DFT results

amorphous In-Ga-Zn oxide (In:Ga:Zn = 2:3:1), O atom (neighbours Ga at 1.91 Å (which has 4 O), Ga at 2.12 Å (4 O), In at 2.15 Å (5 O), In at 2.57 Å (6 O); 2.4 Å from the defect) at an O vacancy (charge 0; the missing O was bonded to 2 In and 2 Ga; nearest metals In at 1.9 Å, Ga at 1.9 Å, Ga at 2.4 Å, In at 2.4 Å and In at 3.6 Å) by r²SCAN (remark: such values missed their lab check; a learned potential made the glass) -> quadrupole coupling C_Q of ¹⁷O 3.63 MHz, field-gradient asymmetry η 0.39
alpha-quartz GeO2, diffusion of interstitial Hf, path: the lowest for long-range travel along one line, charge +4 by HSE06 (remark: not checked against measurements) -> migration barrier 0.96 eV
Si2CN4 [Aea2], Be on C's site by r2SCAN with HSE06 band edges (remark: an unsure finite-size correction; the host's gap may be too narrow) -> transition level above valence band (+4/+3) 0.50 eV, transition level below conduction band (+4/+3) 5.27 eV
a-InGaO (In:Ga = 3:1), O atom (bonded to 2 In; to 3 In without the defect; 1.59 Å from the defect) at interstitial H (charge -1; as a hydroxyl; nearest metals In at 2.6 Å, In at 2.6 Å, In at 2.9 Å, In at 3.2 Å and In at 3.5 Å) by r²SCAN (remark: such values missed their lab check; a learned potential made the glass; metals trap two of the electrons, and in HSE06 such forms are almost never as stable as charge +1; the sign means little, as η is near 1) -> quadrupole coupling C_Q of ¹⁷O 3.36 MHz, field-gradient asymmetry η 0.92
monoclinic HfO2 (-111) surface after fluorination (18.3 × 10¹⁴ F atoms/cm²), N atom (bonded to 3 C, and to Hf of the surface) of intact adsorbed NMe3, surface concentration Γ = 0.76 nm⁻² by PBEsol ΔSCF on r2SCAN+rVV10 geometries (remark: not checked against measurements; the surface is metastable, as it has a lower form; a bond of the surface opens) -> core-level N 1s binding-energy shift (relative to N bonded to 3 C in gaseous NMe3) 1.84 eV
reaction Ni(acac)2* → Ni(acac)* + acac* on Al/Ni-terminated NiAl(110) precovered with 21.9 Ni per nm², 1.64 nm² cell, acac: acetylacetonate by harmonic transition-state theory on optB88-vdW//rev-vdW-DF2 (remark: the same calculation in rev-vdW-DF2 missed its lab check on clean surfaces' barriers; only an estimate, as no saddle converged; may be too fast, as any rise to the separated fragments isn't counted) -> log10 of the reaction probability per collision from the gas (300 °C) 0.0
fluorinated bixbyite-phase In2O3 (111) surface with 3.4 bridging F per nm², recoil ejection of O from the surface, O recoil perpendicular to and away from the surface, site 1.83 Å below the outermost atom, 4 O–In surface bonds, cell area 1.78 nm², 0 K by r2SCAN molecular dynamics (remark: not checked against measurements) -> outward kinetic energy left to the O once it has escaped (estimated after a recoil of 8.18 eV) 0.38 eV, outward kinetic energy left to the O once it has escaped (estimated after a recoil of 9.473 eV) 1.86 eV
α-quartz SiO2 [P3221], Ga on Si's site next to S on O's site, charge +2, spin 1/2, about C1 symmetry, nucleus: Ga with 4 O at 1.74 to 2.01 Å, part of the defect, 3.6 Å from the atom with the most spin by r2SCAN on HSE06 geometries (remark: the isotropic part lacks core polarization; in a test radical the isotropic part was over 25% off the all-electron value) -> isotropic ⁶⁹Ga hyperfine coupling a -4.20 MHz, axial ⁶⁹Ga hyperfine coupling b (A∥ = a + 2b) 0.62 MHz